According to HSE, the (100) surface of Cu2SiS3 (space group Cmc21) (5.4 Å film) has a conduction band minimum below the vacuum level of 3.25 eV.
At the PBEsol+D3(BJ) level, the (110) surface of BeHgS2 (space group I-42d) (3.8 Å film) shows a conduction band minimum below the vacuum level of 3.93 eV.